compound, space group, case, functional, volume [Å³ per atom]
Ag2Ga, #189, at p = 3 GPa, PBEsol, 16